formula	symmetry	case	method	result
RhPdSi	F-43m	wavelength: 633, thickness: 10	PBEsol	mean absorption cross section per unit volume of a small sphere in water at wavelengths from 700 to 1350 nm 6.3 μm² per μm³; mean interband contribution to Im ε between 800 and 2500 nm 16.4
TiIrSn	F-43m	-	r2SCAN	mean absorption cross section per unit volume of a small sphere in water at wavelengths from 700 to 1350 nm 2.9 μm² per μm³; mean absorption cross section per unit volume of a small sphere in water at wavelengths from 400 to 700 nm 13.1 μm² per μm³
LiPtSb	F4̄3m, No. 216	-	r2SCAN	mean absorption cross section per unit volume of a small sphere in water at wavelengths from 700 to 1350 nm 2.2 μm² per μm³; mean absorption cross section per unit volume of a small sphere in water at wavelengths from 400 to 700 nm 47.2 μm² per μm³
NiSiTe	F4̄3m, No. 216	-	r2SCAN	mean absorption cross section per unit volume of a small sphere in water at wavelengths from 700 to 1350 nm 3.2 μm² per μm³; mean absorption cross section per unit volume of a small sphere in water at wavelengths from 400 to 700 nm 12.9 μm² per μm³
Nb₆PdAu	Pm3̄, No. 200	wavelength: 633, thickness: 10	r2SCAN	mean absorption cross section per unit volume of a small sphere in water at wavelengths from 700 to 1350 nm 2.8 μm² per μm³; mean interband contribution to Im ε between 800 and 2500 nm 77.1
Y₃C	C2/m, No. 12	wavelength: 633, thickness: 10	r2SCAN+rVV10	mean absorption cross section per unit volume of a small sphere in water at wavelengths from 700 to 1350 nm 9.5 μm² per μm³; mean interband contribution to Im ε between 800 and 2500 nm 20.7
Mg₂Cu	Pnma, No. 62	-	r2SCAN+rVV10	mean absorption cross section per unit volume of a small sphere in water at wavelengths from 700 to 1350 nm 2.0 μm² per μm³; mean absorption cross section per unit volume of a small sphere in water at wavelengths from 400 to 700 nm 10.8 μm² per μm³
SrCa2Rh	Cmcm	-	r2SCAN	mean absorption cross section per unit volume of a small sphere in water at wavelengths from 700 to 1350 nm 7.5 μm² per μm³; mean absorption cross section per unit volume of a small sphere in water at wavelengths from 400 to 700 nm 30.0 μm² per μm³